First-principles data

Q: What does r²SCAN+rVV10 give for the reaction H* + H* → H2(g) (recombinative desorption) at the two atoms of one dimer (Si-H and Ge-H) on otherwise clean Si(001)-2×1 (2.36 nm² cell) (remark: other bonds change too; the surface rearranged as it relaxed)?
A: The H-H distance at the transition state (a bond that the reaction forms) is 1.05 Å, the Si-H distance at the transition state (a bond that the reaction breaks) is 1.63 Å, the Ge-H distance at the transition state (a bond that the reaction breaks) is 2.07 Å and the lower bound on the transition state's imaginary frequency is 958 cm-1.

Task: estimate the r²SCAN+rVV10 result for the reaction H* + H* → H2(g) (recombinative desorption) at the two atoms of one dimer (Si-H and Si-H) on otherwise clean Si(001)-2×1, calculated in a cell of four dimers (1.18 nm² cell).
Answer: H-H distance at the transition state (a bond that the reaction forms) 0.99 Å, Si-H distance at the transition state (a bond that the reaction breaks, shorter of two) 1.67 Å, Si-H distance at the transition state (a bond that the reaction breaks, longer of two) 2.04 Å and lower bound on the transition state's imaginary frequency 887 cm-1

Task: estimate the r²SCAN+rVV10 result for the reaction H* + H* → H2(g) (recombinative desorption) at two bonded surface atoms (Si-H and C-H) on 4H-SiC(112̄0):H (1.07 nm² cell).
Answer: H-H distance at the transition state (a bond that the reaction forms) 0.92 Å, Si-H distance at the transition state (a bond that the reaction breaks) 1.77 Å, C-H distance at the transition state (a bond that the reaction breaks) 1.76 Å and lower bound on the transition state's imaginary frequency 977 cm-1

Q: What does r²SCAN+rVV10 give for the reaction O-H* + AsH3 → O-AsH2* + H2 on SiOCH, modeled as methylated amorphous SiO₂ with 2.8 Si-CH₃ and 1.4 OH per nm² (1.45 nm² cell) (remark: one patch of a glass that a learned potential made; the slab may have a lower form)?
A: The H-H distance at the transition state (a bond that the reaction forms) is 1.06 Å, the As-O distance at the transition state (a bond that the reaction forms) is 2.16 Å, the O-H distance at the transition state (a bond that the reaction breaks) is 1.16 Å, the As-H distance at the transition state (a bond that the reaction breaks) is 1.92 Å, the lower bound on the transition state's imaginary frequency is 1355 cm-1 and the zero-point correction to the transition-state energy (relative to the separated reactants) is -0.08 eV.